Computed values

Ga substituting for Ge in A15 Mo3Ge [Pm-3n] (1 in 8) was studied in DFT-PBE, where its density of states within about 0.4 eV of the Fermi level equals 0.520 states/eV per atom.
Within SevenNet-l3i5+D3(BJ) (machine-learned potential), tetragonal K3NaNb2O12Ta2 [P-4m2, no. 115] is found to have a formation energy of -2.60 eV/atom.
Within PET-OMAD-S (machine-learned potential), cubic GeN8Si4Zr [F-43m, no. 216] is found to have a volume of 9.4 Å³/atom.
monoclinic AsGa3PSb [Cm, no. 8] was studied in PBE0@PBE, where its calculated smallest direct gap equals 1.787 eV.